Calculated properties

r2SCAN+rVV10 run on Si(100)-(2×1), with one H on each dimer atom, etch step (*Si)2(*SiH)SiH + H(g) → (*Si)2SiH2 + *SiH• (H• breaking the Si-Si dimer bond; biaxially strained by -2%), 1.14 nm² cell finished: length of the new Si-H bond in the product = 1.49 Å